We ran HSE06 hybrid DFT on interstitial Ir in alpha-quartz SiO2 in P3221 (charge +1, spin 1, about C2 symmetry, nucleus: Ir with 2 O at 2.08 Å, part of the defect and with the most spin) (remark: transition-metal guests' couplings missed their lab check; much of the isotropic part may be the PAW potential's error; the PAW potential made test molecules' isotropic parts too large; the orbital term is left out, and may be large; the isotropic part lacks core polarization; in a test radical the isotropic part was over 25% off the all-electron value) and found that its smallest-magnitude principal component of the Ir-193 HFC tensor is 427 MHz, its intermediate-magnitude principal value of the ¹⁹³Ir hyperfine tensor is 428 MHz and its largest-magnitude principal value of the ¹⁹³Ir hyperfine tensor is 438 MHz. We ran HSE06 hybrid DFT on a substitutional iridium impurity (Ir_Si) in diamond cubic elemental silicon in Fd-3m (charge 0, spin 1/2, about C3v symmetry, nucleus: Ir with 4 Si at 2.31 to 2.34 Å, part of the defect and with the most spin) (remark: transition-metal guests' couplings missed their lab check; much of the isotropic part may be the PAW potential's error; the PAW potential made test molecules' isotropic parts too large; the orbital term is left out, and may be large; the isotropic part lacks core polarization; in a test radical the isotropic part was over 25% off the all-electron value) and found that its smallest-magnitude principal component of the Ir-193 HFC tensor is 38.7 MHz, its intermediate-magnitude principal value of the ¹⁹³Ir hyperfine tensor is -41.7 MHz and its largest-magnitude principal value of the ¹⁹³Ir hyperfine tensor is -41.7 MHz.